First-principles data

compound & space group & system & theory & result \\
\hline
Cu3 O1 Zr3 (111) surface & Fd-3m, #227 & - & r2SCAN meta-GGA & E$_{surf}$ 1.7 J m⁻² \\
Ca3TeO6 & R-3 & (11-20) surface & r2SCAN meta-GGA & E$_{surf}$ 1.2 J m⁻² \\
calcite CaCO$_3$ & - & - & HSE06 hybrid DFT & net magnetization 0.0 μB/atom \\
Cr1 K3 Mn1 O8 & R3m, #160 & - & r2SCAN meta-GGA & net magnetization 0.0 μB/atom \\